Relaxed structures from a DFT study of InAlP2 (P-4m2) with O on 6.25% of the P sites (1.4×10²¹ cm⁻³); ordered alloy, periodic array of neutral dopants, at the undoped r2SCAN lattice

They can include metastable forms, forms that only their symmetry keeps from distorting, and reference structures, such as a clean host or a free molecule. Many lattices were held, and may come from another functional.

A doped cell (Al8In8P15O, net moment 1 μB), relaxed in r2SCAN on the undoped crystal's lattice:
{"group": "Fmm2", "cell": {"a": 16.066, "b": 16.066, "c": 11.388}, "sites": [["Al", "8d", 0.1034, 0, 0.1303], ["Al", "8d", 0.1312, 0, 0.6197], ["Al", "16e", 0.1246, 0.2468, 0.1249], ["In", "8c", 0, 0.1106, 0.8678], ["In", "8c", 0, 0.1308, 0.3804], ["In", "16e", 0.2489, 0.1233, 0.8756], ["O", "4a", 0, 0, 0.0727], ["P", "4a", 0, 0, 0.5113], ["P", "8b", 0.25, 0.25, 0.0106], ["P", "8c", 0, 0.238, 0.0095], ["P", "8d", 0.2364, 0, 0.0143], ["P", "16e", 0.1239, 0.1244, 0.2426], ["P", "16e", 0.1264, 0.1247, 0.7338]]}
